Simulation summary

- PaPuGe<sub>2</sub>O<sub>8</sub> (space group I-4m2): r2SCAN formation energy -2.79 eV atom⁻¹
- Hf<sub>3</sub>NbC<sub>2</sub>N<sub>2</sub> (space group R-3m): r2SCAN formation energy -1.42 eV atom⁻¹
- CaNb2F11 (space group Ibam): r2SCAN formation energy -3.52 eV atom⁻¹
- AgNi3(HPO4)2(PO4) (space group C2/c): r2SCAN+U formation energy -1.85 eV atom⁻¹
- Rb3Ag2FeCl9 (space group P-3m1): r2SCAN+U+rVV10 formation energy -1.43 eV atom⁻¹
- MnCoNi2 (space group P4/mmm): r2SCAN formation energy -0.13 eV atom⁻¹
- YPtCuGe<sub>2</sub> (space group I-4m2): r2SCAN formation energy -0.73 eV atom⁻¹
- Ru<sub>2</sub>MoSi (space group P4/mmm): r2SCAN formation energy -0.38 eV atom⁻¹
- C<sub>17</sub>H<sub>17</sub>N<sub>3</sub> (space group P-1): r2SCAN+rVV10 formation energy -0.01 eV atom⁻¹
- ZnScVO<sub>4</sub> (space group C2/m): r2SCAN+U formation energy -2.79 eV atom⁻¹
- C<sub>17</sub>H<sub>11</sub>N<sub>3</sub> (space group P-1): r2SCAN+rVV10 formation energy 0.07 eV atom⁻¹
- Zr<sub>2</sub>InGa (space group P4/mmm): r2SCAN formation energy -0.52 eV atom⁻¹
- La<sub>2</sub>Ir<sub>4</sub>CuSi<sub>3</sub> (space group P-4m2): r2SCAN formation energy -0.95 eV atom⁻¹
- C<sub>9</sub>H<sub>16</sub>B<sub>9</sub>NO (space group P-1): r2SCAN+rVV10 formation energy -0.15 eV atom⁻¹
- U<sub>2</sub>Co<sub>3</sub>Si<sub>5</sub> (space group Ibam): r2SCAN formation energy -0.57 eV atom⁻¹
- SrMg<sub>6</sub>Ag<sub>6</sub> (space group Immm): r2SCAN formation energy -0.17 eV atom⁻¹
- LaRuSb3 (space group Pbcm): r2SCAN+rVV10 formation energy -0.71 eV atom⁻¹
- Cu<sub>2</sub>AlSe<sub>2</sub>S (space group Cc): r2SCAN formation energy -0.63 eV atom⁻¹
- Tl2CuICl3 (space group Immm): r2SCAN+rVV10 formation energy -0.82 eV atom⁻¹
- DyBi<sub>2</sub>O<sub>4</sub>Cl (space group P4/mmm): r2SCAN formation energy -2.25 eV atom⁻¹
- Cs<sub>8</sub>Ag<sub>2</sub>HgO (space group P-1): r2SCAN formation energy -0.27 eV atom⁻¹
- YRh<sub>2</sub>Zn<sub>3</sub> (space group P6/mmm): r2SCAN formation energy -0.59 eV atom⁻¹
- LaY2Pd4Ga2 (space group C2/m): r2SCAN formation energy -0.88 eV atom⁻¹
- Rb<sub>2</sub>Pu(BO<sub>3</sub>)<sub>2</sub> (space group R-3m): r2SCAN formation energy -2.72 eV atom⁻¹
- C<sub>10</sub>H<sub>17</sub>NO<sub>5</sub>S (space group P-1): r2SCAN+rVV10 formation energy -0.36 eV atom⁻¹
- BaPt<sub>3</sub>Ge<sub>2</sub> (space group C2/m): r2SCAN formation energy -0.70 eV atom⁻¹
- La3Pt8Au (space group R3m): r2SCAN formation energy -1.03 eV atom⁻¹
- Mg<sub>4</sub>IrAu<sub>2</sub> (space group R-3m): r2SCAN formation energy -0.50 eV atom⁻¹
- V<sub>6</sub>WGe (space group Amm2): r2SCAN formation energy -0.17 eV atom⁻¹
- CsNa<sub>2</sub>TlCl<sub>6</sub> (space group R3): r2SCAN+rVV10 formation energy -1.70 eV atom⁻¹
- Ti<sub>6</sub>OS<sub>2</sub> (space group C2/m): r2SCAN formation energy -1.41 eV atom⁻¹
- Zr<sub>3</sub>Ni<sub>3</sub>PdAs<sub>4</sub> (space group Pm): r2SCAN formation energy -0.86 eV atom⁻¹